DFT results

At the PBE0-D3(BJ)/SMD//B3LYP-D4 with 12 explicit outer waters level, the aqueous equilibrium [Co(C2H4NO2)2(H2O)2] + C2H4NO2⁻ ⇌ [Co(C2H4NO2)3]⁻ + 2 H2O (ligand, in any protonation state: glycinate) (remark: the same calculation in ωB97M-V/SMD missed its lab check; the method's mean absolute error on like measurements is 3.3 log units) shows a log10 of the binding constant at 25 °C of 3.8.
At the GGA-PBEsol level, diffusion of the pair of substitutional Cu and a vacancy on Ta sites along the (11-22) twin boundary in WC-type TaN (remark: not checked against measurements) shows a migration barrier (along [11-2-3]) of 2.51 eV.